Pb4BeS4Se (Cm) was studied in PBEsol, where its average of the 6 shortest interatomic distances from the Be site equals 2.713 angstrom.